Computed values

compound & space group & method & absorption of a small sphere in water (400 to 700 nm) [μm²/μm³] & absorption of a small sphere in water (700 to 1350 nm) [μm²/μm³] \\
\hline
Hf3Zr2Ni2 & C2/m & r2SCAN & 15 & 4.5 \\
Rh2PdGa2 & P4/mbm & r2SCAN & 25 & 4.9 \\
La$_2$IrAl$_8$ & No. 123 & r2SCAN & 14 & 4.4 \\
Y$_4$SnGeC & No. 63 & r2SCAN & 16 & 4.8 \\
La$_6$AsP$_3$Se$_2$ & No. 12 & r²SCAN+rVV10 & 9.2 & 15 \\
Ca$_2$Zn$_5$Ga & No. 63 & r2SCAN & 22 & 3.6 \\
IrCuZn$_2$ & No. 139 & r2SCAN & 20 & 4.7 \\
Ti3NiIr2In2Al & Amm2 & r2SCAN & 11 & 2.7 \\
Ta$_4$AlGe & No. 124 & r2SCAN & 12 & 4.9 \\
YPtAl$_2$ & No. 63 & r2SCAN & 17 & 5.4 \\
Ca$_2$RhCuIn & No. 44 & r2SCAN & 24 & 8.0 \\
Mg$_4$ZnGa$_2$ & No. 63 & r2SCAN & 7.4 & 2.3 \\
MgNiZn$_4$ & No. 51 & r2SCAN & 11 & 4.0 \\
Y6P3Se2S & C2/m & r2SCAN & 9.0 & 28 \\
BaCu4Se4 & I4/m & r2SCAN & 6.9 & 19 \\
laitakarite (Bi$_4$Se$_3$) & No. 166 & r²SCAN+rVV10 & 7.8 & 3.5 \\